Simulation summary

crystal, space group, case, theory, ∫(ρ↑ − ρ↓) dV over the atom's Voronoi cell [electrons], s-projected spin magnetization within the atom's PAW sphere [electrons], d-orbital spin population in the atom's PAW sphere [electrons]
monoclinic ZrO2, P21/c, "Mg on Zr's site next to Y on Zr's site, charge 0, spin 1/2, about C1 symmetry, nucleus: Zr with 7 O at 2.06 to 2.32 Å, 2.32 Å from the atom with the most spin", DFT-HSE06, -0.004, -0.001, -0.003